Calculated properties

LDA predicts that CoC2N2S2 in C2/m has a net magnetization of 0.14 Bohr magnetons per atom. PBEsol gives Co5AlIn2 in I4/mmm a net magnetization of 0.62 Bohr magnetons per atom. r2SCAN-L gives NbMnRu2 in P4/mmm a net magnetization of 0.98 Bohr magnetons per atom. HISS gives NbIrTiAl in F-43m (fixed NbIrCuAl cell) a net magnetization of 0.75 Bohr magnetons per atom. PBEsol predicts that Sc3CoIn2 in P4/mmm (+2.4% biaxial strain in the (110) plane, other dimensions held) has a net magnetization of 0.06 Bohr magnetons per atom. HSE06 gives Ca3Ru2Au in P4/mmm (remark: doubtful) a net magnetization of 0.50 Bohr magnetons per atom. HSE06 predicts that SrMn2Bi2 in P-3m1 (remark: not the ground state) has a net magnetization of 2.00 Bohr magnetons per atom. HSE06 predicts that Nb3Ru6MnFe2 in Immm has a net magnetization of 1.22 Bohr magnetons per atom. HSE06 gives ZnNi5V4O16 in C2/m a net magnetization of 0.38 Bohr magnetons per atom. AM05 gives TaVIr2O8 in Immm ((001) in-plane biaxial strain of +1%) a net magnetization of 0.08 Bohr magnetons per atom. LDA gives Rh2Co3Ni in C2/m (+2% uniaxial strain along [001]) a net magnetization of 1.00 Bohr magnetons per atom. PBEsol predicts that VMoS2Se2 in P-6m2 has a net magnetization of 0.12 Bohr magnetons per atom. PBEsol+U gives Eu2Ag2Al in Immm a net magnetization of 2.89 Bohr magnetons per atom. HSE06 gives ZrMnCo3Cu in R3m a net magnetization of 1.43 Bohr magnetons per atom. r2SCAN predicts that CoPt4Ni in P4/mmm has a net magnetization of 0.72 Bohr magnetons per atom. LDA gives Fe6AlGe in P4/mmm a net magnetization of 1.53 Bohr magnetons per atom. r2SCAN predicts that FePtNi2 in F222 has a net magnetization of 1.26 Bohr magnetons per atom. PBEsol+SOC gives Zr2FeZn3 in R-3m a net magnetization of 0.00 Bohr magnetons per atom. r2SCAN predicts that MnCo2Ni2 in C2/m has a net magnetization of 1.73 Bohr magnetons per atom. PBEsol+U+SOC predicts that GdHBr2 in P63/mmc (fixed ErHBr2 cell) has a net magnetization of 1.74 Bohr magnetons per atom. HISS gives Hf2VS2Se3Te in Cm a net magnetization of 0.16 Bohr magnetons per atom. PBEsol+SOC predicts that ScCuMnGe2 in I-4m2 has a net magnetization of 0.57 Bohr magnetons per atom. r2SCAN+rVV10 gives AgNiZn2 in P4/mmm (fixed RhNiZn2 cell) a net magnetization of 0.00 Bohr magnetons per atom. PBEsol+SOC predicts that Ti6WO12 in R-3 has a net magnetization of 0.15 Bohr magnetons per atom.